DFT results

| compound | symmetry | method | remark | result |
|---|---|---|---|---|
| Li2(BF4)F | I41/amd | r2SCAN | - | heat of formation -3.15 eV/atom |
| NiTaAs | Pnma, no. 62 | RPBE | −1.78 eV on another face | O adsorption energy (RPBE) -1.019 eV |